First-principles data

| compound | symmetry | theory | electrical resistivity due to phonon scattering at room temperature in the direction of highest conductivity, calculated with r²SCAN [μΩ-cm] | resistivity anisotropy ρ_max/ρ_min (r2SCAN) | phonon-limited resistivity at 77 K from the Ziman formula (r2SCAN) [μΩ-cm] | r2SCAN phonon-limited TCR at room temperature [% per K] | τ_Drude (300 K, r2SCAN) [fs] | ħω_p (r²SCAN) [eV] |
|---|---|---|---|---|---|---|---|---|
| MoSi | #198 | r2SCAN | 85.90 | 1.00 | 14.28 | 0.362 | 3.8 | 3.86 |